DFT-r2SCAN run on Sr3IrIn3Ge2 (P-62m) finished: minimum Ir–In interatomic distance = 2.91 angstrom, minimum In–Ge interatomic distance = 2.94 angstrom, minimum Sr–Ir interatomic distance = 3.11 angstrom
DFT-r2SCAN run on La2RhSi (Amm2) finished: minimum Rh–Si interatomic distance = 2.51 angstrom, minimum La–Rh interatomic distance = 2.97 angstrom, minimum La–Si interatomic distance = 3.06 angstrom
r²SCAN+rVV10 run on C₄H₆N₂O (Fdd2) finished: minimum H–N interatomic distance = 1.04 angstrom, minimum C–H interatomic distance = 1.08 angstrom, minimum C–O interatomic distance = 1.28 angstrom, minimum C–N interatomic distance = 1.34 angstrom
DFT-r2SCAN run on NaBiS₂O₈ (P2₁/m) finished: minimum S–O interatomic distance = 1.45 angstrom, minimum Bi–O interatomic distance = 2.35 angstrom, minimum Na–O interatomic distance = 2.38 angstrom